We ran DFT-r2SCAN on a random solid solution of Al3.733Y0.267C3 [R-3m] (remark: The semilocal gap was 0.06 eV narrower at other k-points than at the end members' valleys, so the gap is too wide by about that) and found that its heat of formation is -0.2 eV per atom.
When tetragonal Ta9VO25 [I-4] is calculated with DFT-r2SCAN, the heat of formation is -3.1 eV per atom.